Simulation summary

[DFT (r2SCAN)] orthorhombic In2Al2NP3 (#38), biaxially strained by -1.5% in the (001) plane: energy relative to the unstrained cell = 3.441 meV/atom, mean in-plane stress, positive in tension = -1.871 GPa
[DFT (r2SCAN)] orthorhombic InGa3P3As (#38), +1% [001] uniaxial strain: energy relative to the unstrained cell = 0.608 meV/atom, uniaxial stress, positive in tension = 0.886 GPa
[TM] Al2BAs3 (Imm2), -0.5% biaxial strain in the (100) plane: energy relative to the unstrained cell = 0.654 meV/atom, mean in-plane stress, positive in tension = -1.085 GPa
[BLYP] tetragonal platinum(II) sulfide (#131), +2.25% shear deformation between [110] and [001]: energy relative to the unstrained cell = 0.977 meV/atom, shear stress = 0.686 GPa
[PET-OMat-S (machine-learned potential)] tetragonal InAl2P3 (#119), biaxially strained by -1% in the (001) plane: energy relative to the unstrained cell = 1.602 meV/atom, mean in-plane stress, positive in tension = -1.152 GPa
[DFT (r2SCAN)] CuAgB2S2Se2 (C2), +0.8% biaxial strain in the (010) plane: energy relative to the unstrained cell = 0.709 meV/atom, mean in-plane stress, positive in tension = 0.853 GPa
[PET-OMat-S+D3(BJ) (machine-learned potential)] monoclinic Sn3S2Se4 (#8), biaxially strained by +1.5% in the (001) plane: energy relative to the unstrained cell = 2.169 meV/atom, mean in-plane stress, positive in tension = 0.879 GPa
[DFT (LDA)] monoclinic Cu2HgGeS2Te2 (#5), biaxially strained by -1% in the (010) plane: energy relative to the unstrained cell = 1.109 meV/atom, mean in-plane stress, positive in tension = -0.755 GPa
[r2SCAN+D4] monoclinic BiSbSTeSe (#8), biaxially strained by +2% in the (100) plane, cell otherwise fixed: energy relative to the unstrained cell = 6.033 meV/atom, mean in-plane stress, positive in tension = 1.505 GPa
[r2SCAN+D3(BJ)] monoclinic sulphur trioxide (#14), biaxially strained by +1% in the (010) plane: energy relative to the unstrained cell = 0.225 meV/atom, mean in-plane stress, positive in tension = 0.289 GPa
[rVV10] cubic strontium chloride, -2.4% strain along [110], no Poisson relaxation: energy relative to the unstrained cell = 3.023 meV/atom, uniaxial stress, positive in tension = -1.446 GPa
[DFT (PBEsol)] tetragonal Li2RaGeSe4 (#121), biaxially strained by -1.6% in the (001) plane: energy relative to the unstrained cell = 2.751 meV/atom, mean in-plane stress, positive in tension = -1.068 GPa
[DFT (PBEsol)] rhombohedral Mg2CdHg4S7 (#160), biaxially strained by +1.5% in the (0001) plane: energy relative to the unstrained cell = 3.373 meV/atom, mean in-plane stress, positive in tension = 1.474 GPa
[r2SCAN+rVV10] monoclinic Au3Ag2 (#12), biaxially strained by -2.4% in the (001) plane (remark: doubtful): energy relative to the unstrained cell = 7.406 meV/atom
[DFT (r2SCAN)] beta-beryllium oxide, biaxially strained by +2% in the (110) plane: energy relative to the unstrained cell = 8.127 meV/atom, mean in-plane stress, positive in tension = 9.303 GPa
[PET-OMAD-S (machine-learned potential)] hexagonal molybdenum mononitride (#194), biaxially strained by +2.4% in the (10-10) plane, cell otherwise fixed: energy relative to the unstrained cell = 27.88 meV/atom, mean in-plane stress, positive in tension = 17.99 GPa